Calculated properties

With DFT-PBEsol, we obtain for Al5Fe4Nb (C2/m, no. 12) a V/N of 12.5 Å^3/atom.

With DFT-r2SCAN, we obtain for Co16Fe9Si7 (Fm-3m, no. 225) a magnetic moment per atom of 1.61 μB/atom.

Calculations on TiV2B6 (P6/mmm) with DFT-PBE yield a V/N of 8.1 Å^3/atom.

With DFT-r2SCAN, we obtain for O6TiU2 (P2/c, no. 13) a V/N of 12.6 Å^3/atom.